Simulation summary

RhPd2In6 (P-3m1, #164), (11-20) face, film thickness 4.5 Å by HSE06 hybrid DFT => WF 4.2 eV
InGa3Se3S (Pm, #6) by r²SCAN+D3(BJ) => harmonic mean of the directional hole effective masses 0.340 m_e